Relaxed structures from a DFT study of an adlayer of CH3O on Al-terminated D023-ZrAl3(110)

They can include metastable forms and reference structures, such as a clean host or a free molecule. Learned potentials proposed many of the starting structures, and made any amorphous part.

A slab (Al66C19H57O19Zr18), relaxed in rev-vdW-DF2 with the first 48 atoms held:
179
Lattice="12.1265 0 0 -0.2084 12.1247 0 0 0 27.5" pbc="T T F"
Al 6.063 0 6
Al 0.993 1.01 6
Al 8.05 2.021 6
Al 2.979 3.031 6
Al 10.036 4.042 6
Al 4.966 5.052 6
Al -0.104 6.062 6
Al 6.952 7.073 6
Al 1.882 8.083 6
Al 8.938 9.094 6
Al 3.869 10.104 6
Al 10.925 11.114 6
Al 3.529 0.505 7.417
Zr 10.662 1.439 7.417
Zr 5.437 2.602 7.417
Al 0.444 3.537 7.417
Al 7.502 4.546 7.417
Zr 2.508 5.481 7.417
Zr 9.41 6.644 7.417
Al 4.416 7.579 7.417
Al 11.474 8.588 7.417
Zr 6.481 9.523 7.417
Zr 1.256 10.685 7.417
Al 8.389 11.62 7.417
Al 6.063 0 8.834
Al 0.993 1.01 8.834
Al 8.05 2.021 8.834
Al 2.979 3.031 8.834
Al 10.036 4.042 8.834
Al 4.966 5.052 8.834
Al -0.104 6.062 8.834
Al 6.952 7.073 8.834
Al 1.882 8.083 8.834
Al 8.938 9.094 8.834
Al 3.869 10.104 8.834
Al 10.925 11.114 8.834
Zr 3.451 0.581 10.25
Al 10.584 1.516 10.25
Al 5.515 2.525 10.25
Zr 0.522 3.46 10.25
Zr 7.423 4.623 10.25
Al 2.43 5.558 10.25
Al 9.488 6.567 10.25
Zr 4.495 7.502 10.25
Zr 11.396 8.665 10.25
Al 6.403 9.599 10.25
Al 1.334 10.608 10.25
Zr 8.467 11.543 10.25
Al 8.042 2.023 11.585
Al 10.975 11.125 11.647
Al 3.013 3.028 11.661
Al 10.007 4.035 11.731
Al 12.018 6.037 11.68
Al 6.982 7.123 11.651
Al 3.845 10.082 11.689
Al 5.798 12.106 11.691
Al 1.052 1.042 11.796
Al 5.038 5.083 11.762
Al 1.865 8.096 11.78
Al 8.991 9.146 11.796
Zr 2.598 5.453 13.048
Zr 10.674 1.396 13.055
Zr 5.425 2.624 13.1
Al 0.472 3.52 13.103
Al 7.55 4.533 13.068
Zr 9.384 6.663 13.055
Al 4.455 7.614 13.096
Al 11.547 8.48 13.136
Zr 1.223 10.734 13.141
Al 8.255 11.756 13.068
Al 3.599 0.479 13.161
Zr 6.538 9.527 13.181
Al 8.31 2.379 14.309
Al 10.278 10.617 14.311
Al 6.723 6.77 14.396
Al 0.214 6.151 14.537
Al 4.104 10.274 14.532
Al 2.656 2.975 14.593
O 6.774 1.41 14.992
O 11.005 0.099 15.304
Al 10.815 3.199 15.274
O 1.015 11.229 15.302
Al 6.469 11.636 15.338
Al 2.761 7.195 15.358
O 7.069 8.377 15.437
H 1.149 9.177 15.504
O 11.301 4.954 15.627
Al 8.928 8.046 15.583
O 1.925 1.676 15.746
O 3.227 8.995 15.684
H 11.677 9.766 15.69
O 5.981 5.756 15.789
H 5.021 2.065 15.851
H 6.379 3.228 15.886
O 9.701 9.694 15.905
C 0.586 10.012 15.913
H 9.387 1.228 15.964
C 6.096 2.178 16.01
O 9.037 3.166 16.021
Al 0.47 0.642 16.095
O 2.652 4.153 16.075
Al 4.318 4.953 16.098
O 1.055 6.985 16.137
O 4.798 11.329 16.141
C 9.912 0.324 16.229
H 3.582 0.551 16.168
H 7.75 4.779 16.179
H 9.004 11.629 16.156
H 9.437 5.509 16.344
H 5.24 8.569 16.362
C 10.487 5.605 16.612
H 10.737 6.666 16.639
C 6.293 8.636 16.634
C 2.949 1.275 16.677
O 11.659 2.285 16.667
C 7.033 5.408 16.715
O 3.672 6.525 16.891
O 7.259 11.674 16.932
H 6.375 1.832 17.012
H 3.537 2.146 17
C 3.023 9.427 17.036
H 6.555 9.631 17.008
H 0.693 10.063 16.998
H 2.625 10.443 17.031
H 0.864 4.226 17.077
H 7.54 6.311 17.06
H 10.3 0.398 17.247
C 1.926 4.122 17.303
O 8.818 7.66 17.314
C 10.116 9.882 17.283
C 8.723 3.019 17.419
H 6.536 7.893 17.4
H 10.757 10.758 17.374
O 4.768 3.958 17.507
C 0.768 7.071 17.542
H 2.308 8.783 17.545
H 2.483 0.834 17.566
H 7.655 3.151 17.593
H 6.606 4.865 17.557
H 10.668 5.179 17.611
H 10.688 9.011 17.62
H 3.97 9.405 17.58
C 4.724 11.583 17.562
O 0.425 0.024 17.731
H 5.346 0.444 17.791
H 9.008 2.026 17.784
H 2.106 3.189 17.849
H 0.136 7.947 17.758
H 2.248 4.953 17.939
H 0.26 6.172 17.9
H 9.232 9.984 17.917
H 3.694 11.574 17.921
H 9.247 3.781 18.011
C 11.618 2.496 18.085
H 1.696 7.155 18.117
H 5.285 10.828 18.127
C 4.117 6.738 18.237
H 11.333 3.532 18.311
H 5.184 6.491 18.331
C 7.52 11.777 18.286
H 0.474 2.306 18.531
H 3.98 7.779 18.546
H 8.583 12.007 18.491
H 10.902 1.816 18.571
C 9.022 7.375 18.644
H 7.135 0.451 18.78
H 7.298 10.833 18.833
C 4.917 3.681 18.851
H 3.558 6.092 18.934
H 8.615 6.376 18.922
H 10.096 7.369 18.933
H 5.186 2.614 19.012
C 0.613 11.694 18.969
H 0.295 10.641 19.141
H 1.716 11.719 19.113
H 5.72 4.284 19.337
H 8.522 8.117 19.305
H 3.988 3.863 19.434
H 0.38 0.175 19.789

A slab (Al66C19H57O19Zr18), relaxed in rev-vdW-DF2 with the first 48 atoms held:
179
Lattice="12.1265 0 0 -0.2084 12.1247 0 0 0 27.5" pbc="T T F"
Al 6.063 0 6
Al 0.993 1.01 6
Al 8.05 2.021 6
Al 2.979 3.031 6
Al 10.036 4.042 6
Al 4.966 5.052 6
Al -0.104 6.062 6
Al 6.952 7.073 6
Al 1.882 8.083 6
Al 8.938 9.094 6
Al 3.869 10.104 6
Al 10.925 11.114 6
Al 3.529 0.505 7.417
Zr 10.662 1.439 7.417
Zr 5.437 2.602 7.417
Al 0.444 3.537 7.417
Al 7.502 4.546 7.417
Zr 2.508 5.481 7.417
Zr 9.41 6.644 7.417
Al 4.416 7.579 7.417
Al 11.474 8.588 7.417
Zr 6.481 9.523 7.417
Zr 1.256 10.685 7.417
Al 8.389 11.62 7.417
Al 6.063 0 8.834
Al 0.993 1.01 8.834
Al 8.05 2.021 8.834
Al 2.979 3.031 8.834
Al 10.036 4.042 8.834
Al 4.966 5.052 8.834
Al -0.104 6.062 8.834
Al 6.952 7.073 8.834
Al 1.882 8.083 8.834
Al 8.938 9.094 8.834
Al 3.869 10.104 8.834
Al 10.925 11.114 8.834
Zr 3.451 0.581 10.25
Al 10.584 1.516 10.25
Al 5.515 2.525 10.25
Zr 0.522 3.46 10.25
Zr 7.423 4.623 10.25
Al 2.43 5.558 10.25
Al 9.488 6.567 10.25
Zr 4.495 7.502 10.25
Zr 11.396 8.665 10.25
Al 6.403 9.599 10.25
Al 1.334 10.608 10.25
Zr 8.467 11.543 10.25
Al 8.044 2.025 11.586
Al 10.976 11.127 11.647
Al 3.014 3.029 11.661
Al 10.008 4.037 11.732
Al 12.019 6.039 11.68
Al 6.983 7.126 11.651
Al 3.846 10.084 11.69
Al 5.799 12.109 11.692
Al 1.053 1.044 11.796
Al 5.039 5.084 11.761
Al 1.866 8.099 11.78
Al 8.992 9.149 11.796
Zr 2.6 5.457 13.047
Zr 10.676 1.401 13.056
Zr 5.429 2.626 13.1
Al 0.477 3.522 13.104
Al 7.549 4.54 13.068
Zr 9.386 6.667 13.055
Al 4.459 7.617 13.097
Al 11.546 8.486 13.139
Zr 1.224 10.738 13.143
Al 8.257 11.76 13.069
Al 3.601 0.483 13.162
Zr 6.539 9.532 13.181
Al 8.313 2.39 14.309
Al 10.285 10.629 14.313
Al 6.731 6.78 14.398
Al 0.221 6.16 14.535
Al 4.108 10.283 14.532
Al 2.667 2.977 14.59
O 6.779 1.42 14.994
O 11.009 0.113 15.304
Al 10.819 3.211 15.271
O 1.018 11.237 15.305
Al 6.472 11.645 15.338
Al 2.767 7.204 15.356
O 7.074 8.388 15.438
H 1.15 9.186 15.514
O 11.306 4.966 15.623
Al 8.934 8.059 15.582
O 1.931 1.685 15.747
O 3.23 9.005 15.683
H 11.679 9.777 15.696
O 5.989 5.767 15.79
H 5.036 2.068 15.881
H 6.389 3.236 15.896
O 9.704 9.708 15.905
C 0.588 10.022 15.919
H 9.391 1.243 15.962
C 6.112 2.185 16.023
O 9.044 3.181 16.022
Al 0.475 0.653 16.096
O 2.663 4.162 16.067
Al 4.328 4.963 16.097
O 1.062 6.994 16.135
O 4.801 11.34 16.142
C 9.916 0.34 16.228
H 3.589 0.563 16.174
H 7.758 4.793 16.184
H 9.008 11.645 16.156
H 9.443 5.526 16.339
H 5.245 8.578 16.363
C 10.494 5.622 16.606
H 10.746 6.682 16.63
C 6.297 8.646 16.635
C 2.953 1.287 16.681
O 11.666 2.299 16.664
C 7.039 5.421 16.719
O 3.68 6.535 16.888
O 7.265 11.676 16.931
H 6.409 1.839 17.02
H 3.539 2.159 17.005
C 3.027 9.44 17.035
H 6.557 9.642 17.009
H 0.694 10.077 17.005
H 2.629 10.455 17.027
H 0.872 4.241 17.062
H 7.544 6.324 17.064
H 10.305 0.416 17.246
C 1.932 4.138 17.293
O 8.824 7.671 17.313
C 10.114 9.899 17.285
C 8.737 3.039 17.422
H 6.541 7.904 17.401
H 10.754 10.775 17.376
O 4.774 3.969 17.508
C 0.773 7.084 17.54
H 2.312 8.796 17.546
H 2.486 0.846 17.569
H 7.671 3.176 17.601
H 6.611 4.878 17.56
H 10.675 5.198 17.606
H 10.687 9.029 17.624
H 3.974 9.418 17.578
C 4.728 11.595 17.562
O 0.425 0.038 17.732
H 5.347 0.458 17.791
H 9.021 2.046 17.787
H 2.11 3.206 17.843
H 0.138 7.959 17.752
H 2.253 4.97 17.926
H 0.267 6.184 17.9
H 9.228 10 17.916
H 3.699 11.582 17.922
H 9.267 3.801 18.009
C 11.63 2.514 18.081
H 1.701 7.172 18.116
H 5.292 10.842 18.127
C 4.122 6.75 18.234
H 11.353 3.552 18.305
H 5.187 6.497 18.332
C 7.524 11.797 18.284
H 0.486 2.319 18.526
H 3.991 7.792 18.54
H 8.588 12.027 18.487
H 10.911 1.84 18.571
C 9.033 7.389 18.643
H 7.14 0.479 18.767
H 7.3 10.861 18.842
C 4.919 3.693 18.853
H 3.558 6.108 18.932
H 8.609 6.399 18.927
H 10.108 7.364 18.924
H 5.181 2.624 19.015
C 0.613 11.711 18.972
H 1.717 11.723 19.111
H 0.282 10.664 19.151
H 5.724 4.292 19.339
H 8.551 8.143 19.303
H 3.99 3.881 19.433
H 0.391 0.203 19.789

A slab (Al66C19H57O19Zr18), relaxed in rev-vdW-DF2 with the first 48 atoms held:
179
Lattice="12.1265 0 0 -0.2084 12.1247 0 0 0 27.5" pbc="T T F"
Al 6.063 0 6
Al 0.993 1.01 6
Al 8.05 2.021 6
Al 2.979 3.031 6
Al 10.036 4.042 6
Al 4.966 5.052 6
Al -0.104 6.062 6
Al 6.952 7.073 6
Al 1.882 8.083 6
Al 8.938 9.094 6
Al 3.869 10.104 6
Al 10.925 11.114 6
Al 3.529 0.505 7.417
Zr 10.662 1.439 7.417
Zr 5.437 2.602 7.417
Al 0.444 3.537 7.417
Al 7.502 4.546 7.417
Zr 2.508 5.481 7.417
Zr 9.41 6.644 7.417
Al 4.416 7.579 7.417
Al 11.474 8.588 7.417
Zr 6.481 9.523 7.417
Zr 1.256 10.685 7.417
Al 8.389 11.62 7.417
Al 6.063 0 8.834
Al 0.993 1.01 8.834
Al 8.05 2.021 8.834
Al 2.979 3.031 8.834
Al 10.036 4.042 8.834
Al 4.966 5.052 8.834
Al -0.104 6.062 8.834
Al 6.952 7.073 8.834
Al 1.882 8.083 8.834
Al 8.938 9.094 8.834
Al 3.869 10.104 8.834
Al 10.925 11.114 8.834
Zr 3.451 0.581 10.25
Al 10.584 1.516 10.25
Al 5.515 2.525 10.25
Zr 0.522 3.46 10.25
Zr 7.423 4.623 10.25
Al 2.43 5.558 10.25
Al 9.488 6.567 10.25
Zr 4.495 7.502 10.25
Zr 11.396 8.665 10.25
Al 6.403 9.599 10.25
Al 1.334 10.608 10.25
Zr 8.467 11.543 10.25
Al 8.036 2.012 11.615
Al 2.99 3.056 11.622
Al 10.965 11.127 11.644
Al 6.029 -0.001 11.749
Al 10.021 4.023 11.719
Al 5.03 5.113 11.748
Al -0.095 6.042 11.667
Al 7.009 7.106 11.654
Al 3.876 10.073 11.708
Al 1.05 1.052 11.779
Al 1.877 8.09 11.768
Al 9.005 9.127 11.791
Al 3.64 0.436 13.136
Zr 10.687 1.397 13.062
Zr 5.317 2.712 13.107
Al 0.445 3.549 13.103
Al 7.605 4.471 13.063
Zr 2.583 5.47 13.061
Zr 9.435 6.632 13.057
Al 4.499 7.586 13.139
Al 11.545 8.5 13.1
Zr 1.23 10.724 13.098
Al 8.308 11.696 13.085
Zr 6.572 9.489 13.201
Al 8.316 2.258 14.35
Al 6.862 6.728 14.395
Al 10.364 10.584 14.356
Al 2.662 2.93 14.498
Al 0.159 6.206 14.524
Al 4.211 10.257 14.623
H 5.076 1.611 15.049
H 1.299 9.452 15.033
O 1.012 11.51 15.102
O 10.985 0.087 15.331
Al 10.728 3.239 15.264
O 7.112 1.199 15.378
H 6.196 3.065 15.381
Al 2.814 7.248 15.375
O 7.172 8.312 15.477
Al 6.628 11.456 15.477
C 5.963 2.005 15.621
O 11.268 4.974 15.63
Al 9.049 7.991 15.61
C 0.918 10.246 15.718
O 1.896 1.806 15.772
O 6.141 5.662 15.759
O 2.746 4.217 15.884
O 3.408 8.978 15.852
O 9.939 9.596 15.935
H 9.373 1.192 16.02
O 8.958 3.19 16.009
Al 4.444 4.925 16.017
O 1.052 7.16 16.019
H -0.105 9.959 15.967
Al 0.428 0.771 16.055
H 3.375 0.468 16.241
O 4.875 11.404 16.186
H 9.002 11.577 16.197
C 9.902 0.285 16.26
H 8.082 5.541 16.479
H 5.845 9.434 16.613
H 1.509 10.241 16.629
C 2.924 1.362 16.675
H 5.662 1.993 16.67
O 11.57 2.316 16.697
H 5.6 7.676 16.681
C 6.347 8.473 16.662
H 3.674 2.153 16.803
H 0.951 3.793 16.78
C 7.056 5.436 16.85
O 3.729 6.457 16.856
C 1.907 4.232 17.048
C 10.883 5.294 16.981
H 10.416 6.274 17.004
O 7.375 11.095 17.068
H 6.893 4.432 17.219
H 11.53 7.658 17.153
H 10.296 0.346 17.276
H 10.127 4.588 17.321
O 9.021 7.545 17.318
C 0.488 7.634 17.253
C 3.354 9.229 17.262
C 10.203 9.887 17.335
H 7.545 2.519 17.38
C 8.582 2.867 17.355
O 4.794 3.896 17.425
H 1.764 5.265 17.376
H 10.873 10.744 17.416
H 6.987 8.456 17.549
H 0.821 8.647 17.489
H 3.028 10.249 17.459
O 0.512 -0.001 17.623
C 4.782 11.695 17.594
H 2.489 1.153 17.66
H 11.748 5.243 17.652
H 6.873 6.157 17.66
H 2.639 8.563 17.74
H 4.329 9.073 17.736
H 5.492 0.52 17.815
H 9.208 2.073 17.773
H 10.685 9.036 17.812
H 9.255 10.068 17.843
H 2.381 3.657 17.859
H 3.745 11.8 17.921
H 8.66 3.746 18.015
C 11.603 2.441 18.133
H 0.75 6.969 18.094
H 5.258 10.91 18.192
C 3.75 6.49 18.294
C 7.59 11.669 18.319
H 7.357 0.552 18.437
H 0.516 2.441 18.49
H 11.124 3.369 18.456
H 11.088 1.593 18.61
H 8.667 11.78 18.552
C 5.195 3.603 18.715
H 3.761 5.473 18.691
H 2.863 6.996 18.696
H 4.65 7.02 18.652
C 8.995 7.282 18.666
H 5.747 2.638 18.764
H 9.12 6.197 18.886
C 0.695 11.736 18.884
H 8.035 7.589 19.137
H 0.44 10.671 19.077
H 7.166 11.034 19.127
H 1.791 11.837 19.051
H 5.863 4.371 19.159
H 9.801 7.814 19.221
H 4.325 3.492 19.4
H 0.409 0.207 19.682

A slab (Al66C24H72O24Zr18), relaxed in rev-vdW-DF2 with the first 48 atoms held:
204
Lattice="12.1265 0 0 -0.2084 12.1247 0 0 0 27.5" pbc="T T F"
Al 6.063 0 6
Al 0.993 1.01 6
Al 8.05 2.021 6
Al 2.979 3.031 6
Al 10.036 4.042 6
Al 4.966 5.052 6
Al -0.104 6.062 6
Al 6.952 7.073 6
Al 1.882 8.083 6
Al 8.938 9.094 6
Al 3.869 10.104 6
Al 10.925 11.114 6
Al 3.529 0.505 7.417
Zr 10.662 1.439 7.417
Zr 5.437 2.602 7.417
Al 0.444 3.537 7.417
Al 7.502 4.546 7.417
Zr 2.508 5.481 7.417
Zr 9.41 6.644 7.417
Al 4.416 7.579 7.417
Al 11.474 8.588 7.417
Zr 6.481 9.523 7.417
Zr 1.256 10.685 7.417
Al 8.389 11.62 7.417
Al 6.063 0 8.834
Al 0.993 1.01 8.834
Al 8.05 2.021 8.834
Al 2.979 3.031 8.834
Al 10.036 4.042 8.834
Al 4.966 5.052 8.834
Al -0.104 6.062 8.834
Al 6.952 7.073 8.834
Al 1.882 8.083 8.834
Al 8.938 9.094 8.834
Al 3.869 10.104 8.834
Al 10.925 11.114 8.834
Zr 3.451 0.581 10.25
Al 10.584 1.516 10.25
Al 5.515 2.525 10.25
Zr 0.522 3.46 10.25
Zr 7.423 4.623 10.25
Al 2.43 5.558 10.25
Al 9.488 6.567 10.25
Zr 4.495 7.502 10.25
Zr 11.396 8.665 10.25
Al 6.403 9.599 10.25
Al 1.334 10.608 10.25
Zr 8.467 11.543 10.25
Al 6.058 0.023 11.671
Al 0.993 1.013 11.713
Al 8.034 2.033 11.661
Al 2.966 3.025 11.715
Al 10.031 4.064 11.671
Al 4.965 5.054 11.713
Al 12.006 6.074 11.661
Al 6.938 7.067 11.714
Al 1.877 8.106 11.671
Al 8.938 9.096 11.712
Al 3.852 10.116 11.661
Al 10.911 11.108 11.714
Zr 10.671 1.43 13.001
Zr 2.518 5.471 13.001
Zr 6.49 9.513 13.001
Zr 5.404 2.631 13.084
Zr 9.377 6.673 13.084
Zr 1.223 10.714 13.084
Al 3.481 0.558 13.156
Al 0.352 3.615 13.216
Al 7.454 4.6 13.157
Al 4.324 7.657 13.216
Al 11.427 8.641 13.156
Al 8.297 11.698 13.216
O 7.667 0.553 14.843
O 11.639 4.595 14.843
O 3.486 8.637 14.843
Al 5.799 0.451 14.897
O 2.334 1.645 14.938
Al 7.675 2.458 14.938
O 9.565 2.609 14.884
Al 9.772 4.493 14.898
O 6.307 5.686 14.939
Al 11.647 6.5 14.938
O 1.411 6.651 14.884
Al 1.619 8.534 14.897
O 10.279 9.728 14.938
Al 3.493 10.541 14.938
O 5.384 10.692 14.884
Al 0.526 1.207 14.977
Al 4.5 5.248 14.976
Al 8.472 9.29 14.976
Al 2.637 3.423 15.246
Al 6.609 7.465 15.245
Al 10.582 11.506 15.245
O 4.507 3.352 15.327
O 8.48 7.394 15.325
O 0.326 11.435 15.327
C 8.446 0.143 15.973
H 9.33 0.726 15.955
C 2.886 0.921 16.047
H 3.964 0.886 15.974
H 0.497 3.121 15.958
H 6.466 3.969 16.008
C 0.292 4.185 15.973
H 1.176 4.768 15.956
H 7.937 4.927 15.975
C 6.859 4.963 16.047
H 2.56 5.377 16.05
H 4.47 7.163 15.958
H 10.44 8.012 16.006
C 4.265 8.226 15.973
H 5.149 8.809 15.955
C 10.832 9.005 16.046
H 11.91 8.97 15.973
H 6.532 9.419 16.05
H 8.443 11.204 15.958
H 2.285 12.053 16.007
H 10.714 1.337 16.05
C 10.217 2.286 16.156
C 2.063 6.327 16.155
C 6.035 10.369 16.155
H 10.976 2.997 16.366
H 2.822 7.039 16.365
H 6.795 11.08 16.365
H 5.851 2.5 16.622
H 9.824 6.542 16.62
H 1.67 10.583 16.622
O 5.684 0.517 16.668
O 0.518 1.539 16.748
O 7.648 2.495 16.726
C 4.895 2.968 16.702
O 9.657 4.559 16.669
O 4.491 5.58 16.748
O 11.621 6.537 16.726
C 8.868 7.01 16.7
O 1.503 8.6 16.668
O 8.463 9.622 16.748
O 3.467 10.578 16.726
C 0.714 11.051 16.702
H 7.955 0.389 16.907
H 11.928 4.431 16.907
H 3.775 8.473 16.907
H 2.574 1.376 16.978
H 9.497 2.266 16.961
O 2.432 3.54 17.044
H 6.547 5.417 16.978
H 1.344 6.307 16.961
O 6.405 7.581 17.044
H 10.52 9.459 16.977
H 5.316 10.349 16.961
O 10.377 11.623 17.044
H 4.203 2.259 17.111
H 8.176 6.301 17.109
H 0.022 10.342 17.111
H 4.905 3.858 17.311
H 8.878 7.9 17.309
H 0.724 11.941 17.311
C 6.004 0.47 18.013
C 0.026 1.825 18.009
C 7.5 3.019 18.006
C 9.977 4.513 18.014
C 3.999 5.866 18.009
C 11.472 7.061 18.006
C 1.823 8.553 18.013
C 7.972 9.908 18.009
C 3.32 11.102 18.006
H 3.764 0.045 18.063
H 11.096 1.544 18.134
H 7.736 4.087 18.063
H 2.942 5.586 18.134
H 11.707 8.129 18.063
H 6.915 9.627 18.134
H 7.034 0.791 18.232
H 11.006 4.833 18.233
H 2.853 8.873 18.233
H 0.124 2.895 18.254
H 4.098 6.936 18.254
H 8.07 10.977 18.254
H 6.477 2.902 18.398
C 2.595 3.229 18.386
H 9.882 3.497 18.43
H 10.448 6.944 18.397
C 6.569 7.271 18.385
H 1.728 7.537 18.429
H 2.296 10.985 18.398
C 10.541 11.312 18.386
H 5.702 11.579 18.429
H 5.341 1.125 18.613
H 2.429 2.155 18.607
H 9.313 5.168 18.613
H 6.402 6.197 18.607
H 1.16 9.209 18.614
H 10.375 10.238 18.606
H 8.166 2.492 18.719
H 0.011 6.534 18.72
H 3.985 10.574 18.719
H 0.59 1.271 18.788
H 3.603 3.465 18.773
H 4.563 5.313 18.787
H 7.577 7.506 18.772
H 8.536 9.354 18.787
H 11.549 11.548 18.773
H 1.876 3.791 19.015
H 5.851 7.834 19.015
H 9.822 11.874 19.015

A slab (Al66C24H72O24Zr18), relaxed in rev-vdW-DF2 with the first 48 atoms held:
204
Lattice="12.1265 0 0 -0.2084 12.1247 0 0 0 27.5" pbc="T T F"
Al 6.063 0 6
Al 0.993 1.01 6
Al 8.05 2.021 6
Al 2.979 3.031 6
Al 10.036 4.042 6
Al 4.966 5.052 6
Al -0.104 6.062 6
Al 6.952 7.073 6
Al 1.882 8.083 6
Al 8.938 9.094 6
Al 3.869 10.104 6
Al 10.925 11.114 6
Al 3.529 0.505 7.417
Zr 10.662 1.439 7.417
Zr 5.437 2.602 7.417
Al 0.444 3.537 7.417
Al 7.502 4.546 7.417
Zr 2.508 5.481 7.417
Zr 9.41 6.644 7.417
Al 4.416 7.579 7.417
Al 11.474 8.588 7.417
Zr 6.481 9.523 7.417
Zr 1.256 10.685 7.417
Al 8.389 11.62 7.417
Al 6.063 0 8.834
Al 0.993 1.01 8.834
Al 8.05 2.021 8.834
Al 2.979 3.031 8.834
Al 10.036 4.042 8.834
Al 4.966 5.052 8.834
Al -0.104 6.062 8.834
Al 6.952 7.073 8.834
Al 1.882 8.083 8.834
Al 8.938 9.094 8.834
Al 3.869 10.104 8.834
Al 10.925 11.114 8.834
Zr 3.451 0.581 10.25
Al 10.584 1.516 10.25
Al 5.515 2.525 10.25
Zr 0.522 3.46 10.25
Zr 7.423 4.623 10.25
Al 2.43 5.558 10.25
Al 9.488 6.567 10.25
Zr 4.495 7.502 10.25
Zr 11.396 8.665 10.25
Al 6.403 9.599 10.25
Al 1.334 10.608 10.25
Zr 8.467 11.543 10.25
Al 10.05 4.013 11.544
Al 8.046 1.909 11.648
Al -0.1 6.173 11.553
Al 1.024 1.076 11.73
Al 2.997 3.029 11.687
Al 1.885 8.145 11.711
Al 8.928 9.063 11.697
Al 10.916 11.11 11.715
Al 5.834 12.114 11.714
Al 4.949 5.077 11.771
Al 6.949 7.037 11.785
Al 3.861 10.134 11.766
Zr 10.688 1.442 13.041
Zr 2.371 5.472 12.969
Zr 1.195 10.799 13.039
Zr 5.444 2.641 13.11
Al 7.874 4.208 13.072
Zr 9.487 6.636 13.079
Zr 6.502 9.437 13.127
Al 8.445 11.46 13.12
Al 3.542 0.551 13.175
Al 4.267 7.603 13.25
Al 11.425 8.689 13.21
Al 11.831 4.41 13.473
Al 2.776 3.055 14.485
H 7.182 6.265 14.649
Al 5.713 11.963 14.563
H 6.33 4.725 14.729
O 9.775 1.958 14.877
H 2.267 9.034 14.884
Al 7.998 2.342 15.106
O 4.551 3.606 15.212
H 1.237 7.6 15.154
C 6.636 5.59 15.331
Al 8.598 8.445 15.309
O 7.441 0.607 15.448
H 11.779 1.706 15.36
Al 3.86 5.46 15.361
Al 10.517 6.168 15.649
Al 5.663 8.132 15.747
C 1.736 8.442 15.658
H 9.135 11.881 15.746
C 10.825 2.026 15.843
O 5.471 6.235 15.849
Al 0.699 11.083 15.898
O 2.393 2.087 16.073
H 7.313 5.23 16.117
H 10.917 3.058 16.206
C 8.144 11.938 16.226
O 0.796 9.281 16.326
H 7.75 10.919 16.265
O 4.678 12.102 16.261
H 5.461 2.18 16.434
H 2.497 8.083 16.366
C 5.049 3.194 16.506
H 0.957 3.553 16.462
O 7.321 7.91 16.605
H 10.623 1.327 16.665
O 7.985 2.997 16.726
O 10.22 4.817 16.705
H 5.861 3.861 16.809
H 0.944 5.827 16.814
O 9.608 9.125 16.822
Al 3.384 0.781 16.901
O 3.098 5.348 16.934
O 11.461 7.178 16.893
C 1.503 2.777 17.014
H 5.861 10.574 17.01
O 4.607 8.603 17.095
H 8.446 0.239 17.235
H 4.245 3.244 17.246
O 11.487 10.987 17.211
O 1.992 11.594 17.166
Al 11.405 9.004 17.301
H 0.803 2.046 17.441
C 5.356 11.47 17.384
C 0.439 6.485 17.529
H 8.627 6.668 17.64
C 7.613 7.078 17.738
H 6.283 0.041 17.833
H 2.091 3.236 17.812
H 6.89 6.252 17.798
H 7.858 9.682 17.834
H 1.171 7.221 17.889
H 6.937 1.682 17.963
C 7.665 2.513 17.987
C 8.941 9.689 17.985
H 2.826 9.875 17.987
C 9.995 4.623 18.069
H 9.278 10.715 18.146
H 4.636 11.156 18.145
H 10.668 0.323 18.315
H 8.918 4.588 18.284
C 3.51 5.498 18.26
C 2.212 10.72 18.317
H 10.421 3.654 18.397
H 4.614 5.491 18.372
H 0.09 5.907 18.393
C 11.365 11.819 18.37
H 0.32 0.358 18.473
O 3.609 1.343 18.508
H 8.558 2.162 18.542
C 4.928 8.506 18.459
H 7.194 3.304 18.61
H 10.437 5.412 18.705
H 3.14 6.445 18.695
H 7.552 7.657 18.671
H 1.258 10.348 18.703
H 5.254 7.497 18.756
H 5.736 9.21 18.757
H 3.113 4.676 18.892
H 9.182 9.099 18.879
O 11.64 8.958 19.026
H 4.048 8.749 19.083
H 2.715 11.302 19.1
H 4.996 2.665 19.326
H 0.546 3.82 19.338
H 11.301 11.188 19.269
C 4.432 1.739 19.557
H 7.83 12.121 19.567
H 10.492 7.345 19.723
H 5.173 0.959 19.826
H 7.421 4.954 19.943
C 11.276 8.065 20.043
H 11.913 2.568 20.355
C 0.404 3.488 20.38
H 0.009 7.464 20.393
H 3.824 1.944 20.458
C 8.215 0.012 20.658
H 1.398 3.219 20.782
C 7.883 5.192 20.911
H 8.351 6.185 20.854
H 10.879 8.614 20.919
H 8.564 11.22 20.921
O 8.958 1.151 21.025
O 11.957 4.524 21.141
O 8.898 4.21 21.209
H 7.019 12.089 21.154
H 7.115 5.183 21.697
Al 8.603 2.552 21.941
Al 10.512 4.59 22.041
H 5.326 1.705 22.682
H 11.09 1.08 22.792
O 7.143 2.701 22.81
O 10.174 2.946 22.807
O 10.363 5.991 22.998
H 0.007 2.45 23.292
C 6.199 1.807 23.351
C 11.124 2.021 23.359
H 6.615 0.797 23.522
H 8.831 7.296 23.495
C 9.337 6.391 23.878
H 8.565 5.612 24.031
H 5.838 2.189 24.321
H 10.879 1.831 24.413
H 9.762 6.639 24.866
